Simulation summary

With PBEsol, we obtain for TaNb5N3 in Cm an electronic DOS in a window of about ±0.2 eV centered on the Fermi energy of 0.384 states/eV per atom, a modulus of rigidity (Hill average) of 142.0 GPa, a Young's modulus E in the Hill approximation of 364.6 GPa, a ν (Hill average) of 0.284, a speed of sound (longitudinal, polycrystalline) of 6.992 km/s and a polycrystalline shear wave velocity of 3.841 km/s.
Calculations on SnGe$_3$ in P3m1 (-3% uniaxial strain along [11-20]) with r2SCAN+D3(BJ) yield an electronic DOS in a window of about ±0.2 eV centered on the Fermi energy of 0.058 states/eV per atom.